Computed values

BBiCrPTe6 [P21, #4] / r2SCAN+rVV10 (remark: the magnetic order is undecided) / net spin moment 0.33 μB per atom
IrLa2MnN4 [I4/mmm, #139] / r2SCAN / net spin moment 0.00 μB per atom
NNb4P3 [C2/m, #12] / r2SCAN+rVV10 / net spin moment 0.00 μB per atom
CaCoCuF7 [Imma, #74] / r2SCAN+U / net spin moment 0.00 μB per atom
Bi2O5Ta [P-1, #2] / r2SCAN+rVV10 / net spin moment 0.00 μB per atom
ScSn2 [I41/amd, #141] / r2SCAN / net spin moment 0.00 μB per atom
ZrTi2N4 [C2/m] / r2SCAN / net spin moment 0.00 μB per atom
Ba3O12Re2SrZr2 [Pn-3m, #224] / r2SCAN / net spin moment 0.00 μB per atom